Crystal; Symmetry; System; Theory; Result
NiRu₃; Pmm2; -; OFR2; "density of states within about 0.2 eV of the Fermi energy 1.016 states/eV per atom; ⟨vF⟩ 3.517 10⁵ m/s"
RhCa₂; Fm3̄m; -; SCAN; "density of states within about 0.2 eV of the Fermi energy 0.776 states/eV per atom; ⟨vF⟩ 4.029 10⁵ m/s"
Cu₂ScSi₂; I4/mmm; -; SCAN; density of states within about 0.2 eV of the Fermi energy 0.208 states/eV per atom
BiTaTi₂; P4/mmm; -; r²SCAN; "density of states within about 0.2 eV of the Fermi energy 0.764 states/eV per atom; ⟨vF⟩ 3.367 10⁵ m/s"
PbCrF6; R-3; -; MS-B86bl; "density of states within about 0.2 eV of the Fermi energy 0.789 states/eV per atom; electron spin polarization in an energy window around EF 100 %; maximum site-projected spin moment 2.030 μ_B"
V₂Hf₂CN₂; Imm2; -; LDA; density of states within about 0.2 eV of the Fermi energy 0.561 states/eV per atom
HfTa; Fd-3m; on the lattice of HfW; optB88-vdW; "density of states within about 0.2 eV of the Fermi energy 1.511 states/eV per atom; ⟨vF⟩ 4.603 10⁵ m/s"
ZrPtCu2; P4/mmm; -; HSE06; density of states within about 0.2 eV of the Fermi energy 0.804 states/eV per atom